DFT results

When Pd$_8$SnAs$_2$ (space group C2/m) is calculated with r2SCAN meta-GGA, the electrons per atom (filled shells, Pd 4d) is 9.3, the band centre from the Fermi level (filled shells, Pd 4d) is -2.99 eV, the electrons per atom (filled shells, Sn 5s) is 1.3, the band centre from the Fermi level (filled shells, Sn 5s) is -8.23 eV, the electrons per atom (filled shells, Sn 5p) is 2.6 and the band centre from the Fermi level (filled shells, Sn 5p) is -3.82 eV.
When Sc$_2$MnGeC (space group P4/mmm) is calculated with r2SCAN meta-GGA, the theoretical band gap is 0.00 eV.